formula	symmetry	case	functional	work function [eV]
Ca2AgSi	Amm2	(010) surface, 5.9 Å film	PBE	3.05
ZrTiSi$_{2}$ (010) surface	Pmn2$_{1}$, #31	20.3 Å thin film	r2SCAN	2.53